Calculations on Zn₂PCl (space group Pna2₁) with evGW0 from r2SCAN yield a least direct gap by evGW0 of 3.64 eV.
With evGW0 from PBE, we obtain for RbCaIrH₆ (space group F4̄3m) a least direct gap by evGW0 of 5.47 eV.
With evGW0 from r2SCAN, we obtain for aluminum vanadate (AlVO₄) (space group I4̄) a least direct gap by evGW0 of 7.38 eV.
Calculations on LiSbP₂Se₆ (space group R3̄) with evGW0 from r2SCAN yield a least direct gap by evGW0 of 2.47 eV.